First-principles data

When tetragonal CsAgCl2 is calculated with r²SCAN, the formation energy is -1.47 eV/atom.
We ran r2SCAN+U on orthorhombic chromium vanadate and found that its swelling on filling with Li is 3.3 %, its mean voltage on filling with Li is 2.26 V, its mean binding energy of Li in the voids is 2.26 eV per atom, its Li atoms taken up per formula unit is 1 and its energy above rivals once filled with Li is 107 meV per atom.
When ilmenite nickel titanate [R-3, #148] is calculated with HSE06, the calculated band gap is 4.21 eV.
We ran r²SCAN on Be2B2O5 [I-42m, #121] and found that its density is 2.27 g/cm³ and its cohesive energy is 6.45 eV/atom.